Calculations on Ba2PaP3 in C2/m (face: (0 0 1)) with r2SCAN meta-GGA yield a mean specific surface energy of the Wulff polyhedron of 0.51 J m⁻², a fractional area of the dominant set of symmetry-equivalent faces on the Wulff polyhedron of 66 %, a flatness of the crystal's equilibrium form of 1.02, an equilibrium crystal shape (ECS) elongation of 1.03, a Wadell sphericity of the Wulff polyhedron of 0.81 and an energy of formation of a 5 nm nanocrystal of -1.235 eV per atom.